Computed values

With PW91, we obtain for a neutral vacancy on the Pb sublattice in cotunnite (PbCl2) (in the chlorine-rich limit, using a cell of 24 atoms) (remark: doubtful: it includes the strain energy of another functional's geometry) a defect formation energy of 0.6 eV.
With PBE, we obtain for a neutral N vacancy (next to 3 Si and 1 Zn) in ZnSiN2 (space group P3m1) (36-atom cell) a mean outward shift of the defect site's first shell of neighbours of -0.026 Å and a largest shift of a host atom of 0.137 Å.
With PET-OMat-S (machine-learned potential), we obtain for a neutral vacancy on the Sn sublattice in tetragonal ordered Sn0.5Ge0.5Te (space group P4/mmm) (32 atoms per supercell, pure elements as reference) a defect formation energy of 0.5 eV.
Calculations on a rhombohedral PbCdS2(10-10) slab (space group R-3m) (film thickness 5.8 Å) with PBEsol yield a calculated band gap of 1.1 eV.
Calculations on a tetragonal CaMnSi(100) slab (space group P4/nmm) (film thickness 3.9 Å) with PBE yield a work function of 2.7 eV.
With LDA, we obtain for As substituting for N in cubic InN (space group F-43m) (1 of 16 replaced) (remark: doubtful: it includes the strain energy of another functional's geometry) a substitution energy of 1.3 eV.
With LAK, we obtain for a neutral vacancy on the Si sublattice (site 2 of 2) in monoclinic GeSi2N4 (space group Cc) (28 atoms/cell) a net spin moment of the cell of 4 μB and a largest spin moment on one atom of 0.554 μB.
Calculations on ScAlN2 (space group P4/mmm) with PBE yield a density of 4.075 g/cm³, a mean distance to the nearest neighbour of 2.164 Å, a mean distance from Sc to its 6 nearest neighbours of 2.167 Å and a mean distance from Al to its 6 nearest neighbours of 2.167 Å.